an intermediate of the gas-phase ligand exchange NiCp2 + AlH3 → NiHCp + AlH2Cp (S = 1, with both the original and the newly formed bonds) was studied in ωB97X-D3(BJ), where its r_Al–C (bond formed during the reaction) equals 2.13 Å and its Mayer bond index of the Al-C bond that the reaction creates equals 0.77.
the reactant complex of the gas-phase ligand exchange Ir(EtCp)(cod) + Al(CH3)3 → Ir(CH3)(cod) + Al(EtCp)(CH3)2 (singlet; cod: 1,5-cyclooctadiene) was studied in ωB97X-D3(BJ), where its r_Al–C (bond formed during the reaction) equals 4.81 Å and its Mayer bond index of the Al-C bond that the reaction creates equals 0.00.
Within ωB97X-D3(BJ), gaseous AlMe2(NHtBu)⁻ (doublet, anion of: (tert-butylamido)dimethylaluminium) (remark: the ion is at best metastable) is found to have a central atom–ligand distance d(Al–C) of 2.006 Å, an Al–N distance of 1.859 Å, a bond angle ∠(C–Al–C) of 112 °, a C-Al-N bond angle (min.) of 105 ° and a maximum C–Al–N valence angle of 114 °.
Within ωB97X-D3(BJ), gaseous AlMe(NiPr2) (name: (diisopropylamido)(methyl)aluminium) is found to have a central atom–ligand distance d(Al–C) of 1.975 Å, an Al–N distance of 1.796 Å and a ∠C–Al–N of 117 °.
the post-reactive complex for Ga(CH3)3 + AlI3 → Ga(CH3)2I + Al(CH3)I2 (ligand exchange, gas phase) (spin singlet) was studied in ωB97X-D3(BJ), where its r_Al–C (bond formed during the reaction) equals 1.93 Å and its Mayer bond index of the Al-C bond that the reaction creates equals 1.17.
Within ωB97X-D3(BJ), an intermediate in the gas-phase ligand-exchange reaction Ni(CH2CHCH2)2 + Al(CH3)3 → Ni(CH2CHCH2)(CH3) + Al(CH2CHCH2)(CH3)2 (singlet spin state, old bonds retained alongside the new) is found to have a r_Al–C (bond formed during the reaction) of 2.05 Å and a Mayer bond index of the Al-C bond that the reaction creates of 0.85.
Within ωB97X-D3(BJ), gaseous AlMeI2⁻ (doublet, anion of: diiodo(methyl)aluminium) is found to have an Al–C distance of 1.987 Å, a central atom–ligand distance d(Al–I) of 2.602 Å, a ∠C–Al–I of 107 ° and a bond angle ∠(I–Al–I) of 107 °.
an intermediate in the gas-phase ligand-exchange reaction Al(CH3)2Cl + AlH3 → AlH(CH3)Cl + AlH2(CH3) (singlet spin state, old bonds retained alongside the new) was studied in ωB97X-D3(BJ), where its r_Al–C (bond formed during the reaction) equals 2.13 Å and its Mayer bond index of the Al-C bond that the reaction creates equals 0.59.
the reactant complex of the gas-phase reaction Al(CH3CH(CH3)O)(CH3)2 + SiF(OH)(OSiH3)2 → Al(OSiF(OSiH3)2)(CH3CH(CH3)O)(CH3) + CH4 (singlet; second reactant: a molecular model of a silanol beside a fluoride; surface modeled: silica) was studied in ωB97X-D3(BJ), where its r(Al–C) of the scissile bond equals 1.96 Å, its Mayer bond index of the Al-C bond that the reaction cleaves equals 1.14, its r(H–O) of the scissile bond equals 0.96 Å, its Mayer bond index of the H-O bond that the reaction cleaves equals 0.90, its r_Al–O (bond formed during the reaction) equals 1.97 Å and its Mayer bond index of the Al-O bond that the reaction creates equals 0.47.
Within ωB97X-D3(BJ), the reactant complex of the gas-phase ligand exchange Ir(C2H4)2Cp + AlCl3 → Ir(C2H4)2Cl + AlCpCl2 (spin singlet) is found to have a r_Al–C (bond formed during the reaction) of 2.94 Å and a Mayer bond index of the Al-C bond that the reaction creates of 0.07.
the transition state of the gas-phase protolysis Al(CH3)3 + N2H4 → Al(NH2NH)(CH3)2 + CH4 (singlet path) was studied in ωB97X-D3(BJ), where its d(Al–C) of the breaking bond equals 2.18 Å, its Mayer bond index of the breaking Al···C bond equals 0.58, its d(H–N) of the breaking bond equals 1.34 Å, its Mayer bond index of the breaking H···N bond equals 0.39, its length of the forming Al–N bond equals 1.92 Å and its MBO of the forming Al–N bond equals 0.73.
Within ωB97X-D3(BJ), the bimolecular gas-phase exchange Al(C2H5)3 + BH3 → AlH(C2H5)2 + BH2CH2CH3 is found to have a bond length r(Al–C) (reactant 1, reacting bond) of 1.96 Å, a Mayer bond order of the reacting Al-C bond in the first reactant of 1.03, an atomic charge of Al in the first reactant from Hirshfeld population analysis of 0.57 e, a length of the reacting B–H bond in the second reactant of 1.20 Å, a MBO of the reacting B–H bond in reactant 2 of 0.98 and a q_Hirshfeld(B) in reactant 2 of 0.18 e.
Within ωB97X-D3(BJ), gaseous AlMe2(AsH3)⁺ (singlet, cation of: (arsine)dimethylaluminium) is found to have a central atom–ligand distance d(Al–C) of 1.917 Å, an Al–As distance of 2.563 Å, an As-Al-C bond angle (min.) of 107 °, a maximum As–Al–C valence angle of 108 ° and a bond angle ∠(C–Al–C) of 144 °.
Within ωB97X-D3(BJ), an intermediate of the gas-phase ligand exchange Al(CH3)2Cl + AlCl3 → Al(CH3)Cl2 + Al(CH3)Cl2 (singlet, with both the old and the new bonds) is found to have a r(Al–C) of the scissile bond of 2.13 Å, a Mayer bond index of the Al-C bond that the reaction cleaves of 0.58, a r(Al–Cl) of the scissile bond of 2.24 Å, a Mayer bond index of the Al-Cl bond that the reaction cleaves of 0.72, a r_Al–Cl (bond formed during the reaction) of 2.28 Å and a Mayer bond index of the Al-Cl bond that the reaction creates of 0.63.
gaseous AlMe(NEt2)⁻ (singlet, anion of: (diethylamido)(methyl)aluminium) was studied in ωB97X-D3(BJ), where its central atom–ligand distance d(Al–C) equals 2.054 Å, its Al–N distance equals 1.876 Å and its ∠C–Al–N equals 100 °.
Within ωB97X-D3(BJ), gaseous AlMe3⁻ (doublet, anion of: trimethylaluminium (TMA)) (remark: the ion is at best metastable) is found to have a central atom–ligand distance d(Al–C) of 2.013 Å and a bond angle ∠(C–Al–C) of 110 °.
the pre-reaction complex of the gas-phase ligand exchange Al(CH3)2Cl + BH3 → AlH(CH3)Cl + BH2CH3 (spin singlet) was studied in ωB97X-D3(BJ), where its r(Al–C) of the scissile bond equals 1.94 Å, its Mayer bond index of the Al-C bond that the reaction cleaves equals 1.13, its r(B–H) of the scissile bond equals 1.27 Å, its Mayer bond index of the B-H bond that the reaction cleaves equals 0.60, its r_Al–H (bond formed during the reaction) equals 1.78 Å and its Mayer bond index of the Al-H bond that the reaction creates equals 0.35.
gaseous Al(nPr)Cl2⁺ (doublet, cation of: dichloro(propyl)aluminium) was studied in ωB97X-D3(BJ), where its central atom–ligand distance d(Al–C) equals 2.178 Å, its central atom–ligand distance d(Al–Cl) equals 2.038 Å, its C-Al-Cl bond angle (min.) equals 107 °, its maximum C–Al–Cl valence angle equals 111 ° and its bond angle ∠(Cl–Al–Cl) equals 137 °.
Within ωB97X-D3(BJ), the transition state of the gas-phase ligand exchange Rh(CH2CHCH2)(CO)2 + AlCl3 → RhCl(CO)2 + Al(CH2CHCH2)Cl2 (singlet path, step 1 of 2) is found to have a r_Al–C (bond formed during the reaction) of 2.09 Å and a Mayer bond index of the Al-C bond that the reaction creates of 0.67.
Within ωB97X-D3(BJ), the reactant complex of the gas-phase ligand exchange AlH(CH3)2 + AlCl3 → AlH(CH3)Cl + Al(CH3)Cl2 (singlet) is found to have a r_Al–C (bond formed during the reaction) of 3.97 Å and a Mayer bond index of the Al-C bond that the reaction creates of 0.00.
the gas-phase reaction Al(CH3)3 + Si(NH2)(OSiH3)3 → Al(NHSi(OSiH3)3)(CH3)2 + CH4 (second reactant: a molecular model of an amino group on oxide; surface modeled: silicon oxynitride) was studied in ωB97X-D3(BJ), where its bond length r(Al–C) (reactant 1, reacting bond) equals 1.96 Å, its Mayer bond order of the reacting Al-C bond in the first reactant equals 1.05, its atomic charge of Al in the first reactant from Hirshfeld population analysis equals 0.59 e, its length of the reacting H–N bond in the second reactant equals 1.01 Å and its MBO of the reacting H–N bond in reactant 2 equals 0.93.
the reaction of Al(C2H5)3 with HCOOH to form Al(C2H5)2(HCOO) and C2H6 in the gas phase was studied in ωB97X-D3(BJ), where its bond length r(Al–C) (reactant 1, reacting bond) equals 1.96 Å, its Mayer bond order of the reacting Al-C bond in the first reactant equals 1.03, its atomic charge of Al in the first reactant from Hirshfeld population analysis equals 0.57 e, its length of the reacting H–O bond in the second reactant equals 0.97 Å and its MBO of the reacting H–O bond in reactant 2 equals 0.95.
the insertion AlH(CH3)2(g) + SiH2(g) → AlH(SiH2CH3)(CH3)(g) was studied in ωB97X-D3(BJ), where its bond length r(Al–C) (reactant 1, reacting bond) equals 1.95 Å, its Mayer bond order of the reacting Al-C bond in the first reactant equals 1.06 and its atomic charge of Al in the first reactant from Hirshfeld population analysis equals 0.55 e.
Within ωB97X-D3(BJ), the transition state of the gas-phase ligand exchange AlH(CH3)2 + SiH3N(CH3)2 → AlH(N(CH3)2)(CH3) + SiH3CH3 (reaction path with 2S+1 = 1) is found to have a d(Al–C) of the breaking bond of 2.16 Å, a Mayer bond index of the breaking Al···C bond of 0.53, a d(Si–N) of the breaking bond of 1.96 Å, a Mayer bond index of the breaking Si···N bond of 0.62, a length of the forming Al–N bond of 1.90 Å and a MBO of the forming Al–N bond of 0.65.